DFT results

Cu2MgTe2 (P-3m1, no. 164) | PBE | formation energy per atom -0.3 eV per atom
K3Cu2S3 (P-62m) | r2SCAN | ρ_calc 2.93 g cm⁻³ | formation energy with respect to competing phases 8 meV per atom | cohesive energy E_c 3.33 eV per atom | N(E_F) 0.34 per eV per atom
MgPd2Ga (Fm-3m, no. 225), wavelength: 633, thickness: 10 | PBEsol, from the optical spectrum | ħω_p (Drude) 7.62 eV
HfVGe (I4/mmm, no. 139) | r2SCAN | ρ_calc 10.17 g cm⁻³